DFT results

Calculations on the reaction O-H* + Ru(cymene)(chd) → O-Ru(cymene)(chd·H)* (Ru(cymene)(chd) = (1,3-cyclohexadiene)(p-cymene)ruthenium) at a full inhibitor layer of acetic acid (bound by AcOH + OH* → C2H3O2* + H2O; 3.4 per nm²) on amorphous SiO₂ with 4.1×10¹⁴ OH/cm² (A = 1.45 nm², P = 10 Pa) with transition-state theory on HSE06-D3(BJ)//r2SCAN+rVV10 (remark: not checked against measurements; no saddle was found; one patch of a glass that a learned potential made; the products lie above the transition state; the slab has a lower form; with estimated vibrations) yield a log10 of the forward rate per site in s⁻¹, ignoring the reverse reaction (250 °C) of -16.9. With transition-state theory on rev-vdW-DF2//r2SCAN+rVV10, we obtain for the reaction [C5H7O2]* + MoCl5 → Cl* + [C5H7O2]MoCl4* at a full inhibitor layer of acetylacetone (enol) (bound by Hacac + OH* → C5H7O2* + H2O; 2.8 per nm²), less one molecule per cell, on wurtzite CoO(0001) with 5.7 bridging OH per nm² (a model of cobalt's native oxide) (1.40 nm² cell, gas at 10 Pa) (remark: not checked against measurements; its electronic state is in doubt; this method nearly closes the oxide's gap; with estimated vibrations) a log10 of the forward rate per site in s⁻¹, ignoring the reverse reaction (400 °C) of 4.0. With transition-state theory on r2SCAN+rVV10, we obtain for the reaction MoO2Cl2 → MoO2Cl* + Cl* at a full inhibitor layer of thiophene (bound by thiophene → C4H4S*; 2.6 per nm²), less one molecule per cell, on Mo (110), bare (A = 1.54 nm², P = 10 Pa) (remark: not checked against measurements; with estimated vibrations) a log10 of the forward rate per site in s⁻¹, ignoring the reverse reaction (400 °C) of 4.2. Calculations on the reaction MoCl5 → MoCl4* + Cl* at a full inhibitor layer of thiophene (bound by thiophene → C4H3S* + ½ H2; 3.9 per nm²) on clean (100) surface of TiN (A = 1.78 nm², P = 10 Pa) with transition-state theory on rev-vdW-DF2//r2SCAN+rVV10 (remark: not checked against measurements; no saddle was found; the products lie above the transition state; with estimated vibrations) yield a log10 of the forward rate per site in s⁻¹, ignoring the reverse reaction (400 °C) of 4.1. With transition-state theory on rev-vdW-DF2//r2SCAN+rVV10, we obtain for the reaction Ru(EtCp)(NC4H4) → RuC11H13N(H)* (in which the surface's O-H bond parts, with what it took from the surface in brackets; Ru(EtCp)(NC4H4) = (ethylcyclopentadienyl)(pyrrolyl)ruthenium) on amorphous Ta₂O₅ with 4.7×10¹⁴ OH/cm² (A = 1.27 nm², P = 10 Pa) (remark: this method missed its lab check on sticking probabilities; no saddle was found; one patch of a glass that a learned potential made; the path is probably at a poor site; the slab has a lower form) a log10 of the forward rate per site in s⁻¹, ignoring the reverse reaction (250 °C) of 4.2. With transition-state theory on rev-vdW-DF2//r2SCAN+rVV10, we obtain for the reaction HfCp2Me2 → Hf(C5H5)2Me* + Me* (HfCp2Me2 = bis(cyclopentadienyl)dimethylhafnium) at a full inhibitor layer of acetylacetone (enol) (bound by Hacac → C5H7O2* + ½ H2; 2.7 per nm²), less one molecule per cell, on W (110), bare (A = 1.48 nm², P = 10 Pa) (remark: not checked against measurements; no saddle was found; the products lie above the transition state; with estimated vibrations) a log10 of the forward rate per site in s⁻¹, ignoring the reverse reaction (250 °C) of 3.6. With transition-state theory on HSE06-D3(BJ)//r2SCAN+rVV10, we obtain for the reaction Hf(MeCp)2Me(OMe) → Hf(MeCp)2(OMe)* + Me* (Hf(MeCp)2Me(OMe) = methoxo(methyl)bis(methylcyclopentadienyl)hafnium) on clean, unfunctionalized surface of amorphous Al₂O₃ (A = 1.11 nm², P = 10 Pa) (remark: r2SCAN+rVV10 missed its lab check on sticking probabilities; no saddle was found; one patch of a glass that a learned potential made; the adsorbed molecule has a nearly broken bond) a log10 of the forward rate per site in s⁻¹, ignoring the reverse reaction (250 °C) of 4.1.